Calculations on Vac_N^0 (site 2 of 4) in NbW2AlN4 (#6) (32-atom cell, from the pure elements) with rev-vdW-DF2 (remark: doubtful: it includes the strain energy of another functional's geometry) yield an E_f of 1.49 eV. With r2SCAN, we obtain for Te_Sb (site 3 of 3) in Ga7AsSb6 (#44) (1 in 12) (remark: doubtful) a ΔE_sub of 0.39 eV. Calculations on a (110) thin film of PdNiCu4 (about 9 Å thick, with Ag for the outermost Cu) with r2SCAN (remark: doubtful) yield an electronic density of states near the Fermi level (within about 0.2 eV) of 0.485 states/eV per atom. With HSE06, we obtain for the titanium dioxide-II (110) surface (7.0 Å film) a nearest-neighbor distance averaged over all atoms of 1.813 Å, a film thickness t from the outermost nuclear positions of 5.789 Å and a separation of the closest pair of atoms of 1.765 Å. With HSE06, we obtain for Ag2Cu (#164) an electronic density of states near the Fermi level (within about 0.4 eV) of 0.229 states/eV per atom. With HSE06, we obtain for the Ni2Ag2In5Bi (11-20) surface (#156) (9.0 Å film) an electronic density of states near the Fermi level (within about 0.2 eV) of 0.354 states/eV per atom. Calculations on Ba3Sr3SnGeO2 (R-3m) with r2SCAN (remark: doubtful: the cell and its end members may not have kept one structure) yield a mixing enthalpy with respect to R-3m Ba3Sr3Sn2O2 and R-3m Ba3Sr3Ge2O2 of 3.434 meV/atom. With HSE06, we obtain for Vac_Sc^0 (site 2 of 2) in ScAl2N3 (#156) (48-atom cell) a calculated largest eigenvalue gap in the neighborhood of the Fermi level of 1.341 eV, a calculated gap between the highest occupied and lowest unoccupied levels of 0.853 eV and a highest spin moment of any atom of 0.627 μ_B. Calculations on a neutral Au vacancy in AuNiSb (F-43m) (24-atom cell) with SCAN+rVV10 yield an electronic density of states near the Fermi level (within about 0.4 eV) of 0.572 states/eV per atom. With r2SCAN, we obtain for Cr_Pd (site 1 of 2) in Pd3NiSe4 (#84) (1 in 12) a ΔE_sub of -0.26 eV. With WC, we obtain for the (100) surface of ScZrSi (P4/nmm) (16.0 Å film) a calculated band gap of 0.00 eV. Calculations on Bi_Se in Ni3Se4O10Cl2 (#12) (1 in 8) with r2SCAN (remark: not the ground state) yield a lattice parameter a of 7.455 Å, a b-axis lattice constant of 13.75 Å, a lattice constant c of 5.618 Å, an average distance from the impurity site to the 3 nearest atoms of 2.117 Å and a relative variation of the volume per atom of 0.040 %.